Computed values

[RPBE + transition-state theory with a kT/h prefactor] regular Si-N bond close to the interface between nitrided SiO2 and polar-face 4H-SiC, 1.2 Å into the 4H-SiC from interface 2, the C face, (000-1), of 4H-SiC against nitrided SiO2, total charge 0, reaction: Si-N + H2 → Si-H + H-N (remark: one path at one site in one model; not checked against measurements): log10 of the zero-point-corrected forward rate per second (at 125 °C) = -9.9, log10 of the zero-point-corrected forward rate per second (at 400 °C) = -0.3, log10 of the zero-point-corrected reverse rate per second (at 125 °C) = 7.4, log10 of the zero-point-corrected reverse rate per second (at 400 °C) = 9.9
[HSE06 + transition-state theory with a kT/h prefactor] Si(001)/SiO2 interface, model 2, Si dangling bond (backed by three Si, a centre of the Pb family) near the interface, 1.1 Å into the Si from interface 1, total charge -1, reaction: Si-H → H in one of that atom's back bonds (remark: one path at one site in one model; a carrier stays in the bands, so the reacting atoms have another charge; this method missed its lab check): log10 of the zero-point-corrected forward rate per second (at 125 °C) = -8.3, log10 of the zero-point-corrected forward rate per second (at 400 °C) = 0.6, log10 of the zero-point-corrected reverse rate per second (at 125 °C) = 10.1, log10 of the zero-point-corrected reverse rate per second (at 400 °C) = 11.5
[HSE06 + transition-state theory with a kT/h prefactor] an O vacancy near the interface of SiO2 on the polar faces of Al0.25Ga0.75N, 3.0 Å into the amorphous SiO2 from interface 1, the metal face, (0001), of Al0.25Ga0.75N against SiO2, total charge 0, reaction: Si-Si + H2O → Si-OH + H-Si (remark: one path at one site in one model; the molecule starts bonded to another atom; may include a change elsewhere in the stack; more than one step, with one saddle converged; not checked against measurements): log10 of the zero-point-corrected forward rate per second (at 125 °C) = -29.3, log10 of the zero-point-corrected forward rate per second (at 400 °C) = -11.8
[HISS + transition-state theory with a kT/h prefactor] O vacancy near the interface of Al-doped HfO2/SiO2 on Si(001), 0.8 Å into the amorphous SiO2 from interface 2, the first interface of SiO2 with HfO2, total charge 0, reaction: Si-Si + H2 → Si-H + H-Si (remark: one path at one site in one model; an end point may not be fully relaxed; may include a change elsewhere in the stack; more than one step, with one saddle converged; not checked against measurements): log10 of the zero-point-corrected forward rate per second (at 125 °C) = -23.7, log10 of the zero-point-corrected forward rate per second (at 400 °C) = -8.5
[r2SCAN + transition-state theory with a kT/h prefactor] arsenic dangling bond backed by two Ga atoms and one As atom, near an Al2O3/GaAs(001) (As-terminated) interface, 1.2 Å into the GaAs from interface 1, the upper As-terminated (001) face of GaAs against Al2O3, total charge 0, reaction: As• + H2O → As-OH + H (remark: one path at one site in one model; the released atom ends up bonded, not free; not checked against measurements): log10 of the zero-point-corrected forward rate per second (at 125 °C) = 4.5, log10 of the zero-point-corrected forward rate per second (at 400 °C) = 8.2, log10 of the zero-point-corrected reverse rate per second (at 125 °C) = 1.6, log10 of the zero-point-corrected reverse rate per second (at 400 °C) = 6.4
[HISS + transition-state theory with a kT/h prefactor] N vacancy in the near-interface region of Si3N4 on polar-face Al0.25Ga0.75N, 1.8 Å into the amorphous Si3N4 from interface 2, the N face, (000-1), of Al0.25Ga0.75N against Si3N4, total charge +2, reaction: H in the N vacancy → the vacancy + H on a nearby anion (remark: one path at one site in one model; not checked against measurements): log10 of the zero-point-corrected forward rate per second (at 125 °C) = -27.9, log10 of the zero-point-corrected forward rate per second (at 400 °C) = -11.0, log10 of the zero-point-corrected reverse rate per second (at 125 °C) = -3.1, log10 of the zero-point-corrected reverse rate per second (at 400 °C) = 3.7